Computed values

[r²SCAN] Au6Ge2Bi [C2/m, no. 12]: Au 5d PDOS at EF (states/eV/Au atom) = 0.098, Ge 4s PDOS at EF (states/eV/Ge atom) = 0.087, Ge 4p PDOS at EF (states/eV/Ge atom) = 0.46, Bi 6s PDOS at EF (states/eV/Bi atom) = 0.022, Bi 6p PDOS at EF (states/eV/Bi atom) = 0.58
[r2SCAN+rVV10] NaYbP2S6 [P-1]: Yb 5d PDOS at EF (states/eV/Yb atom) = 0.032, Yb 4f PDOS at EF (states/eV/Yb atom) = 4.20, P 3p PDOS at EF (states/eV/P atom) = 0.14, S 3p PDOS at EF (states/eV/S atom) = 0.085